DFT results

Calculations on a Sn dopant on a Si site in tetragonal Ni4HfSi2 (space group P42/mnm) (1/8 substitution) with optB88-vdW yield an average DOS within approximately ±0.4 eV of the Fermi level of 0.741 states/eV per atom.

Calculations on TiRhCuAl (space group F-43m) with rev-vdW-DF2 yield an average DOS within approximately ±0.4 eV of the Fermi level of 0.703 states/eV per atom.

With r2SCAN+D3(BJ)-ATM, we obtain for Zn substituting for Nb (12-fold site) in Nb5Te4 (space group I4/m) (1 in 25) an average DOS within approximately ±0.4 eV of the Fermi level of 0.459 states/eV per atom.

With rev-vdW-DF2, we obtain for Zr3NbCu2 (space group P4/mmm) an average DOS within approximately ±0.4 eV of the Fermi level of 1.170 states/eV per atom.

Calculations on a Re dopant on a Pt site in orthorhombic PtSi (1/16 substitution) with r2SCAN+SOC yield an average DOS within approximately ±0.4 eV of the Fermi level of 0.236 states/eV per atom.

Calculations on a Bi dopant on a Sb site in monoclinic BaSbAs2 (space group C2/m) (1/8 substitution) with PBEsol yield an average DOS within approximately ±0.4 eV of the Fermi level of 0.190 states/eV per atom.

Calculations on a Sn dopant on a Sb site (site 1 of 2) in tetragonal InPd12Sb3 (space group P4/mmm) (1/6 substitution) with r2SCAN yield an average DOS within approximately ±0.4 eV of the Fermi level of 0.380 states/eV per atom.

With r2SCAN, we obtain for Be substituting for Cu in Sr2CuO3 (space group Immm) (1 in 5) (remark: doubtful: the average over energy may be far from the value at the Fermi level itself, and can even change the other way) an average DOS within approximately ±0.4 eV of the Fermi level of 0.127 states/eV per atom.

With HSE06, we obtain for trigonal AlB3P2As2 (space group P3m1) an average DOS within approximately ±0.4 eV of the Fermi level of 0.087 states/eV per atom.

Calculations on a Cd dopant on a Pt site (next to 3 Pt and 3 Te) in rhombohedral Pt2Te3 (space group R-3m) (1/16 substitution) with rVV10 yield an average DOS within approximately ±0.4 eV of the Fermi level of 0.401 states/eV per atom.

Calculations on a neutral Ni-on-Pd antisite defect in tetragonal NiPdPtFe (space group I-4m2) (cell size N_atoms = 32) with r2SCAN+rVV10 yield an average DOS within approximately ±0.4 eV of the Fermi level of 0.734 states/eV per atom, a spin polarization around the Fermi energy of -62.19 %, a total spin moment ms of the cell of 39.41 Bohr magnetons and a maximum local spin moment of 3.427 Bohr magnetons.

Calculations on the neutral Al vacancy in tetragonal AlBa2 (space group I4/mmm) (cell size N_atoms = 27) with r2SCAN+SOC yield an average DOS within approximately ±0.4 eV of the Fermi level of 0.917 states/eV per atom.

With HSE06, we obtain for triclinic Zn2IrY8 (space group P-1) an average DOS within approximately ±0.4 eV of the Fermi level of 0.589 states/eV per atom.

Calculations on triclinic SnLa6P2Se3 (space group P-1) with HSE06 yield an average DOS within approximately ±0.4 eV of the Fermi level of 0.296 states/eV per atom.

Calculations on a neutral Si-on-Ge antisite defect (site 1 of 4) in trigonal Sn7Ge4Si (space group P3m1) (cell size N_atoms = 36) with r2SCAN yield an average DOS within approximately ±0.4 eV of the Fermi level of 0.098 states/eV per atom.

With r2SCAN+rVV10, we obtain for Cr substituting for Rh in VRh3 (space group Pm-3m) (1 in 24) an average DOS within approximately ±0.4 eV of the Fermi level of 0.680 states/eV per atom, a spin polarization around the Fermi energy of -5.52 %, a total spin moment ms of the cell of 1.788 Bohr magnetons and a maximum local spin moment of 2.543 Bohr magnetons.